r2SCAN predicts that tetragonal Fe2Ni2Ir (P-4m2, #115) (remark: the magnetic order is undecided) has a net magnetic moment of 0.9 μB/atom.
r2SCAN+U gives monoclinic NiV2O5 (C2/c, #15) a formation energy of -2.2 eV/atom.
r2SCAN+rVV10 predicts that monoclinic BaSb2 (P21/m, #11) has a formation energy of -0.9 eV/atom.
r2SCAN+U predicts that tetragonal Sr3NiO5 (P4/mmm, #123) has a volume of 14 Å³/atom.
r2SCAN gives monoclinic TaWCo4B2 (P21/m, #11) a bulk modulus of 276 GPa.
r2SCAN+U gives Lu2CuFeO5 (R3m) a volume of 13 Å³/atom.
r2SCAN+U gives layered LiCrO2 (R-3m) a density of 4.33 g/cm³ and an energy above competing phases of -139 meV/atom.
r2SCAN+rVV10 predicts that tetragonal Au2TaTe4 (I-42m, #121) has a density of 8.31 g/cm³, a cohesive energy of 3.86 eV/atom and a states at Fermi level of 0.72 per eV per atom.